With r2SCAN+U, we obtain for Tl2CuCo3F12 (P1) a calculated band gap of 0.8 eV.
With r2SCAN+rVV10, we obtain for Y$_5$CuTe$_4$ (yttrium copper telluride) (I4/m) a mean interband ε2 from 800 to 2500 nm of 23.
With r2SCAN shifted to the HSE06 gap, we obtain for SrCeTcN$_4$ (strontium cerium technetium nitride) (P2$_1$/m) a calculated onset above band gap of 0.12 eV, an onset of direct absorption at 10 per μm of 1.97 eV, a direct absorption at 589 nm of 12 per μm and an efficiency of an ideal solar cell 0.5 μm thick by direct absorption of 22.9 %.
With r2SCAN meta-GGA, we obtain for Ti$_3$NbS$_6$ (titanium niobium sulfide) (R$\bar{3}$) a mean spins with what they induce (Nb) of 1.13 μB.